| Crystal | Space group | Functional | Cathodic limit vs. Li [V] | Gravimetric lithium storage capacity in the initial reduction step [mAh/g] |
|---|---|---|---|---|
| MnO$_{4}$Sn | Cmmm | r²SCAN+U | 3.46 | 51 |